| compound | space group | method | result |
|---|---|---|---|
| ScFeCo4Ga2 | No. 141 | DFT (PBEsol) | K0 189 GPa |
| NaPrSnSe3 | C2 | r²SCAN+rVV10 | V/N 27.4 Å3/atom |
| GaS | R-3m | TASK | calculated difference between the minimum direct gap and the fundamental gap with the TASK functional 0.14 eV |
| LaMnAsO6 | P312 | DFT (r2SCAN) | ΔEf -2.38 eV per atom |